Calculated properties

Pca2_1 ZrO₂ (011) slab in vacuum (8 cation layers), polar axis c, with 1 × (O replaced by N on the positive face and H⁺ added on the negative face) per 38 Å² cell
functional: HSE06 on r²SCAN+rVV10 geometries
remark: not checked against measurements; the bare film is only metastable
energy change relative to the clean slab per surface charge pair added, with NH₃ uptake and H₂O release (negative if favourable): 0.518 eV

unsupported (001) nanosheet comprising 6 cationic layers of t-HfO₂ (P42/nmc), indexed on a 3.6 × 3.6 × 5.2 Å cell, with 2 × (O replaced by NH) on each face per 25 Å² cell
functional: PBEsol on r²SCAN+rVV10 geometries
remark: not checked against measurements; the bare film is only metastable; it may have no barrier to the lower form; only metastable
energy per O-to-NH exchange on the clean film by reaction with NH₃ and loss of H₂O (products minus reactants): 1.037 eV

Pca2_1 Hf₀.₅Zr₀.₅O₂ (011) slab in vacuum (8 cation layers), polar axis c, Hf and Zr in alternate planes, with 1 HF taken up on each face per 37 Å² cell
functional: r²SCAN+rVV10
remark: not checked against measurements; includes the effect of the field from its faces' net charge; the bare film is only metastable; it may have no barrier to the lower form; only metastable
adsorption energy per HF relative to the bare film (negative if favorable): -2.639 eV

freestanding (001)-oriented film of θ-phase Al₂O₃ (C2/m, 6 cation layers thick), indexed on a 11.8 × 2.9 × 5.6 Å cell, 2×1 cell, with 1 NH3 taken up on each face per 34 Å² cell
functional: r²SCAN+rVV10
remark: not checked against measurements
adsorption energy per NH₃ relative to the bare film (negative if favorable): -2.055 eV

freestanding ZnO thin film with (0001) orientation and 6 cation layers derived from the wurtzite structure (P63mc), 2×2 cell, with 4 × (OH⁻ added on the positive face and H⁺ added on the negative face) per 36 Å² cell
functional: PBEsol on r²SCAN+rVV10 geometries
remark: not checked against measurements; unsure, as the film's gap is nearly or fully closed in r2SCAN+rVV10; without spin, though a triplet is lower in r2SCAN+rVV10; includes the effect of the field from its faces' net charge; the bare film is only metastable
reaction energy ΔE per +/− charge pair deposited on the surfaces of the adsorbate-free slab, with H₂O as reactant (negative if downhill): -0.654 eV